Computed values

trigonal KLa₃Hf₄Sb₂Te₂O₂₄ (P3̄), face: (1 0 4) / r2SCAN / area fraction of {104} facets in the Wulff shape: 27 %